{"formula": "HfSiO4", "sg": "I41/amd", "case": "C on O's site", "xc": "HSE06", "remark": "this charge state isn't settled", "distance from the C atom to its nearest neighbour, O (charge +1) [Å]": 1.49, "displacement of the C atom from the lattice site (charge +1) [Å]": 0.85}
{"formula": "magnesium aluminum oxide spinel", "sg": "No. 227", "case": "C_O", "xc": "r2SCAN", "remark": "this charge state isn't settled", "distance from the C atom to its nearest neighbour, O (charge +6) [Å]": 1.28, "displacement of the C atom from the lattice site (charge +6) [Å]": 2.58}
{"formula": "rhombohedral perovskite LAO", "case": "C_La", "xc": "DD-RSH-CAM", "distance from the C atom to its nearest neighbour, O (charge +1) [Å]": 1.26, "displacement of the C atom from the lattice site (charge +1) [Å]": 1.63, "distance from the C atom to its nearest neighbour, O (charge -1) [Å]": 1.33, "displacement of the C atom from the lattice site (charge -1) [Å]": 1.12, "distance from the C atom to its nearest neighbour, O (charge -2) [Å]": 1.50, "displacement of the C atom from the lattice site (charge -2) [Å]": 1.17}